{"compound": "aminated monoclinic HfO₂(001) with bridging NH₂ and OH densities of 3.8 and 3.8 nm⁻²", "system": "etch step *Hf + *NH2 + HF(g) → *Hf-F + NH3(g) (HF turning NH2 into NH3), 1.06 nm² supercell", "method": "ωB97M-V//r2SCAN+rVV10", "remark": "not checked against measurements; a better way to the gas may need less; no saddle was found; the barrier from the intact adsorbed state is unknown; the surface is metastable, as it has a lower form", "max_(i<j) (E_j − E_i) along the reaction path, including desorption [eV]": 1.26}